Simulation summary

## intermetallic ScMgZn₁₀ (Pmmm)
DFT (r2SCAN) results
calculated band gap: 0.00 eV

## BiCoSeO6 (P-31c)
r2SCAN+U results
shear modulus: 82.6 GPa
Young's modulus: 213 GPa
Poisson ratio: 0.29
density: 7.06 g/cm³
hydrostatic bulk modulus: 168 GPa
universal anisotropy index: 0.59

## intermetallic Fe₄NiPt (Pmmm)
DFT (r2SCAN) results
mean Bader charge (Fe): 0.32 e
mean Bader charge (Ni): -0.38 e
mean Bader charge (Pt): -0.91 e

## α-CsReO4 (I41/amd)
DFT (r2SCAN) results
quadrupole coupling size (Re): 86.2 MHz
highest NQR line (Re): 25.9 MHz
field gradient Vzz (O): 2.28 ×10²¹ V/m²
field gradient's asymmetry (O): 0.03
quadrupole coupling size (O): 1.41 MHz
highest NQR line (O): 0.423 MHz

## C₄H₁₂O₁₄P₂Zn (P1̄)
r2SCAN+rVV10 results
elastic constant (C44): 17.2 GPa
elastic constant (C55): 26.5 GPa
elastic constant (C66): 23.6 GPa
elastic constant (C14): 2.9 GPa
elastic constant (C15): -6.0 GPa
elastic constant (C16): 2.9 GPa

## LaVON (P4/nmm)
DFT (r2SCAN) results
quadrupole coupling size (V): 12.5 MHz
highest NQR line (V): 2.68 MHz
field gradient Vzz (O): 1.49 ×10²¹ V/m²
field gradient's asymmetry (O): 0.00
quadrupole coupling size (O): 0.923 MHz
highest NQR line (O): 0.277 MHz

## silver cobalt scandium fluoride AgCoScF₆ (P3̄1c)
r2SCAN+U results
electron mass (in the ab plane): 0.85 m_e
electron mass (along c): 0.86 m_e

## intermetallic CeGa (Cmcm)
DFT (r2SCAN) results
mean Bader charge (Ce): 1.22 e
mean Bader charge (Ga): -1.22 e

## Ca2Pt3Cu (P63/mmc)
DFT (r2SCAN) results
absorption of a small sphere in water (400 to 700 nm): 16 μm²/μm³
absorption of a small sphere in water (700 to 1350 nm): 5.6 μm²/μm³

## LiPSe2 (Cc)
DFT (r2SCAN) results
volume: 21.9 Å³/atom

## intermetallic La₄MgGa₃ (P4/mmm)
DFT (r2SCAN) results
permittivity at 633 nm (ε1): -2.2
permittivity at 633 nm (ε2): 23

## rubidium molybdenum fluoride Rb₂MoF₆ (P3̄m1)
r2SCAN+U results
electron mass (in the ab plane): 24 m_e
electron mass (along c): 8.0 m_e

## C₆H₆KLiO₇ (P1̄)
r2SCAN+rVV10 results
calculated least direct gap slope with log volume: 1.33 eV
hydrostatic bulk modulus: 23.2 GPa

## intermetallic Nb₂Pt₉Ag (P4/mmm)
DFT (r2SCAN) results
mean Bader basin volume (Nb): 11.5 Å³
mean Bader basin volume (Pt): 16.8 Å³
mean Bader basin volume (Ag): 14.0 Å³

## intermetallic Ba₄PtGa₃ (Pmm2)
DFT (r2SCAN) results
nearest neighbours (Pt–Ga): 2.51 Å
nearest neighbours (Ga–Ga): 2.56 Å
nearest neighbours (Ba–Pt): 3.35 Å
nearest neighbours (Ba–Ga): 3.39 Å

## C₁₆H₃₂Cl₂Ga₂N₂O₂ (P1̄)
r2SCAN+rVV10 results
mean electron mass: 8.70 m_e

## Pd5Ag2Sb (I4/mmm)
DFT (r2SCAN) results
states at the Fermi level: 0.42 per eV per atom

## Hf5Ru6Zn (Immm)
DFT (r2SCAN) results
permittivity at 633 nm (ε1): 10
permittivity at 633 nm (ε2): 20

## Ti(HPO3)2 (P-3)
r2SCAN+U+rVV10 results
mean electron mass: 4.70 m_e

## intermetallic WMo₃ (R3̄m)
DFT (r2SCAN) results
mean Bader basin volume (W): 16.8 Å³
mean Bader basin volume (Mo): 15.4 Å³

## intermetallic Sc₄Au₂In₅ (P2/m)
DFT (r2SCAN) results
elastic constant (C11): 127 GPa
elastic constant (C12): 49.3 GPa
elastic constant (C13): 60.6 GPa
elastic constant (C22): 108 GPa
elastic constant (C23): 56.1 GPa
elastic constant (C33): 144 GPa

## intermetallic RbMgBi (P4/nmm)
r2SCAN+rVV10 results
distance to the next valence band: 0.00 eV

## copper iron fluoride CuFeF₆ (R3̄)
r2SCAN+U results
elastic constant (C15): -0.6 GPa

## Rb₄SnGeSe₆ (P1)
r2SCAN+rVV10 results
band centre from the valence band top (filled shells, Ge 4s): -8.98 eV
electrons per atom (filled shells, Ge 4p): 2.3
electrons per atom (filled shells, Se 4p): 4.8
band centre from the valence band top (filled shells, Se 4p): -1.25 eV